We ran PBEsol on HgSbOSe (C2) (remark: doubtful) and found that its n_avg (long-wavelength limit, mean over directions) is 3.591. We ran PBEsol on ordered AlP₀.₈₇₅As₀.₁₂₅ (P3m1) and found that its n_avg (long-wavelength limit, mean over directions) is 2.920. We ran PBEsol on ordered Rb₀.₅K₁.₅Se (P4̄m2) and found that its n_avg (long-wavelength limit, mean over directions) is 1.838 and its birefringence Δn (n_e − n_o) is 0.001. We ran PBEsol on Ga₂Zn₅S₈ (I4̄m2) and found that its n_avg (long-wavelength limit, mean over directions) is 2.499. We ran PBEsol on AlNbO4 (P2/c) and found that its n_avg (long-wavelength limit, mean over directions) is 2.246. We ran PBEsol on Al₂InYN₄ (I4̄) and found that its n_avg (long-wavelength limit, mean over directions) is 2.499 and its birefringence Δn (n_e − n_o) is -0.059. When Zn₅Cd₂BeS₈ (R3m) is calculated with PBEsol, the n_avg (long-wavelength limit, mean over directions) is 2.474. We ran PBEsol on GaAsS₄ (I4̄) and found that its n_avg (long-wavelength limit, mean over directions) is 2.531. We ran PBEsol on Sr2CuO2Cl (R-3m) and found that its n_avg (long-wavelength limit, mean over directions) is 1.937 and its birefringence Δn (n_e − n_o) is -0.091. We ran PBEsol on AuNa₅O₂Te (P4/mmm) and found that its n_avg (long-wavelength limit, mean over directions) is 1.972. When Al₂BaS₄ (I422) is calculated with PBEsol, the n_avg (long-wavelength limit, mean over directions) is 2.158 and the birefringence Δn (n_e − n_o) is 0.086. When CaBaAsBr (R3̄m) is calculated with PBEsol, the n_avg (long-wavelength limit, mean over directions) is 2.359 and the birefringence Δn (n_e − n_o) is -0.113.